crystal	symmetry	system	functional	remark	electronic density of states near the Fermi level (within about 0.4 eV) [states/eV per atom]
OsS2	No. 205	cell parameters taken from OsSe2	BLYP	doubtful	0.276